Calculated properties

In4AsP3 (I-42m) by r2SCAN+rVV10 -> calculated density 4.98 g/cm³, energy relative to competing phases 2 meV per atom, atomisation energy per atom 3.39 eV/atom
MgHg2Cd2Se5 (C2) by r2SCAN+rVV10 -> calculated density 6.17 g/cm³, energy relative to competing phases 22 meV per atom, atomisation energy per atom 2.61 eV/atom
NH4GaF4 (I4/mcm) by r2SCAN+rVV10 -> calculated density 3.15 g/cm³, energy relative to competing phases 26 meV per atom, atomisation energy per atom 3.82 eV/atom
SrCuSeF (P4/nmm) by r2SCAN meta-GGA -> calculated density 5.70 g/cm³, energy relative to competing phases -14 meV per atom, atomisation energy per atom 4.53 eV/atom
Eu2SiO4 (Pnma) by r2SCAN meta-GGA -> calculated density 6.84 g/cm³, energy relative to competing phases 10 meV per atom, atomisation energy per atom 6.13 eV/atom [experimental value: Eu2SiO4 (monoclinic, P21/c): density 6.67 g/cm³ (single crystal, 293 K)]
AgIn5Te8 (C2) by r2SCAN+rVV10 -> calculated density 5.76 g/cm³, energy relative to competing phases -8 meV per atom, atomisation energy per atom 2.98 eV/atom
Ba4Ir6O19 (I23) by r2SCAN meta-GGA -> calculated density 7.94 g/cm³, energy relative to competing phases -9 meV per atom, atomisation energy per atom 5.19 eV/atom, electronic density of states at the Fermi level N(E_F) 0.28 per eV per atom
ZnBe2Te3 (Cc) by r2SCAN meta-GGA -> calculated density 5.27 g/cm³, energy relative to competing phases 10 meV per atom, atomisation energy per atom 3.14 eV/atom
CoSi15(CN2)8N16 (P1) by r2SCAN meta-GGA -> calculated density 2.32 g/cm³, energy relative to competing phases 132 meV per atom, atomisation energy per atom 5.83 eV/atom
ZrFe2Si2 (I4/mmm) by r2SCAN meta-GGA -> calculated density 6.03 g/cm³, energy relative to competing phases -15 meV per atom, atomisation energy per atom 5.43 eV/atom, electronic density of states at the Fermi level N(E_F) 0.26 per eV per atom
Mn2CoGa (Imm2) by r2SCAN meta-GGA -> calculated density 7.56 g/cm³, energy relative to competing phases 40 meV per atom, atomisation energy per atom 3.74 eV/atom, electronic density of states at the Fermi level N(E_F) 0.29 per eV per atom
anti-Ruddlesden-Popper Sr4Sb2O (I4/mmm) by r2SCAN meta-GGA -> calculated density 4.72 g/cm³, energy relative to competing phases -72 meV per atom, atomisation energy per atom 3.98 eV/atom